We ran N12 on ScMoB2 (scandium molybdenum boride) [Amm2] and found that its formation energy is -0.73 eV per atom.
When InGaYP3 (indium gallium yttrium phosphide) [P63mc] is calculated with HSE06 hybrid DFT (remark: doubtful: it includes the strain energy of another functional's geometry), the formation energy is -0.61 eV per atom.
We ran mBEEF on La3AlO [Pm-3m] (remark: doubtful: it includes the strain energy of another functional's geometry) and found that its formation energy is -1.44 eV per atom.
We ran HSE06 hybrid DFT on V2PdN (vanadium palladium nitride) [R3m] and found that its formation energy is -0.78 eV per atom.